Simulation summary

According to MACE-MPA-0 (machine-learned potential), a neutral As vacancy in In2Ga2P3As (Pmm2) (32-atom cell, from the pure elements) has a defect formation enthalpy ΔH$_f$ of 1.9 eV. At the LAK level, a neutral vacancy on the gallium sublattice in Ga$_2$CaSb$_2$ (R$\bar{3}$m) (35 atoms per supercell, pure elements as reference) (remark: doubtful: it includes the strain energy of another functional's geometry) shows a defect formation enthalpy ΔH$_f$ of 1.6 eV. According to PBEsol, a neutral vacancy on the carbon sublattice in Ta$_3$CN$_2$ (R32) (24 atoms per supercell, pure elements as reference) has a defect formation enthalpy ΔH$_f$ of 2.1 eV. According to PBEsol, a neutral vacancy on the silicon sublattice in Ge$_2$Si (I$\bar{4}$m2) (supercell size: 30 atoms, chemical potential limit: Si-rich) (remark: doubtful: it includes the strain energy of another functional's geometry) has a defect formation enthalpy ΔH$_f$ of 2.8 eV. According to PBEsol, a neutral Na-on-Sb antisite (site 2 of 2) in NaSb (P21/c) (32-atom cell, Sb-rich) has a defect formation enthalpy ΔH$_f$ of 1.1 eV. At the r²SCAN level, a neutral vacancy on the molybdenum sublattice in Mo$_2$W$_2$TaN$_5$ (P$\bar{6}$m2) (40 atoms per supercell, pure elements as reference) shows a defect formation enthalpy ΔH$_f$ of -0.8 eV. At the PBEsol level, a neutral yttrium self-interstitial in LuYCl$_6$ (P$\bar{6}$) (24 atoms per supercell, pure elements as reference) (remark: doubtful: it relaxed to a cell whose proportions differ from the given one's by over 8%) shows a defect formation enthalpy ΔH$_f$ of 2.2 eV. At the PBEsol level, a neutral Al-on-Pt antisite in RuCo2PtAl4 (Cmmm) (under -1.5% of biaxial strain in the (001) plane ({100} on the underlying tetragonal axes), 32-atom cell, from the pure elements) shows a defect formation enthalpy ΔH$_f$ of 2.0 eV.